First-principles data

compound  experimental value  theory  calculated Eg^dir [eV]  bandgap calculated with spin–orbit coupling (SOC) [eV]
chalcopyrite ZnGeP2  smallest direct gap 2.37 eV (chalcopyrite, 300 K, A transition, pseudodirect material), band gap 2.2 eV (chalcopyrite, 298 K)  HSE06  2.01  1.86